Simulation summary

PBE gives monoclinic ordered MnSi₀.₅Ge₀.₅ in P2₁, No. 4 a shortest bond length from Mn to its first coordination sphere of 2.297 Å and a longest Mn–X distance (X = first-shell neighbor) of 2.873 Å.
PBE gives MnFeGe2 in P21 a shortest bond length from Mn to its first coordination sphere of 2.413 Å and a longest Mn–X distance (X = first-shell neighbor) of 2.905 Å.
PBEsol gives monoclinic GaMn₃ in Pm, No. 6 a shortest bond length from Mn to its first coordination sphere of 2.397 Å and a longest Mn–X distance (X = first-shell neighbor) of 2.625 Å.
PBE predicts that monoclinic Sn₂Ni₃Mn₃ in Pm, No. 6 has a shortest bond length from Mn to its first coordination sphere of 2.470 Å and a longest Mn–X distance (X = first-shell neighbor) of 2.962 Å.
PBEsol gives monoclinic Al₄ZnMnTe₈ in C2, No. 5 a shortest bond length from Mn to its first coordination sphere of 2.673 Å and a longest Mn–X distance (X = first-shell neighbor) of 2.673 Å.
r2SCAN predicts that Th2MnN3 in C2/m has a shortest bond length from Mn to its first coordination sphere of 1.904 Å and a longest Mn–X distance (X = first-shell neighbor) of 2.070 Å.